Simulation summary

With HSE06@PBE, we obtain for the (010) surface of Ta2O5 (Cmmm) (19.7 Å film) a calculated band gap of 2.77 eV. In the lab, bulk Ta2O5 (phase not stated) shows a band gap of 4.0 eV (approximate).

Calculations on the (100) γ-CuTi surface (4.7 Å film) with GGA-PBE yield a surface energy of 1.99 J/m2.

Calculations on substitutional zinc on the arsenic site in Cu4KAs2 (R-3m, No. 166) (1 in 8) with GGA-PBE yield a density of states within about 0.4 eV of the Fermi level of 0.247 states/eV per atom.

With GGA-PBEsol, we obtain for a neutral missing silicon atom (next to 3 Mo, 1 Nb, 5 Si and 1 W) in MoWNbSi6 (Fmm2, No. 42) (27-atom cell) a mean outward shift of the defect site's first shell of neighbours of 0.003 Å and a largest shift of a host atom of 0.116 Å.

Calculations on the (001) rutile-type ZrO2 surface (8.1 Å film) with r²SCAN yield a mean distance to the nearest neighbour of 2.013 Å, a distance between the film's outermost nuclei of 6.454 Å and a shortest distance between two atoms of 1.961 Å.

Calculations on substitutional arsenic on the sulfur site (site 1 of 2) in ordered InSe0.5S0.5 (R3m, No. 160) (1 in 8) with r2SCAN+D3(BJ) yield a substitution energy of 1.95 eV.

Calculations on the (010) surface of SbPO4 (P21/m) (18.2 Å film) with GGA-PBE yield an ionization potential of 6.75 eV.

Calculations on the (001) surface of rock-salt ZnO (Fm-3m) (13.0 Å film) with PBE+D3 yield an electron affinity of 4.50 eV. In the lab, ZnO (wurtzite, P63mc) shows an electron affinity of 4.35 eV.

Calculations on the (100) ordered PbSe0.6Te0.4 surface (C2/m, No. 12) (12.9 Å film) with GGA-PBE yield a surface energy of 0.33 J/m2.

With GGA-PBEsol, we obtain for ordered Sn0.5Si0.5C (P-4m2, No. 115) a bulk modulus of 175 GPa.

With PET-OMat-S (machine-learned potential), we obtain for PtTiSi2 (Pmc21, No. 26) a volume of 15.4 Å³/atom.

Calculations on the (10-10) TaN surface (P63/mmc, No. 194) (7.7 Å film) with GGA-PBEsol yield a density of states within about 0.2 eV of the Fermi level of 0.407 states/eV per atom.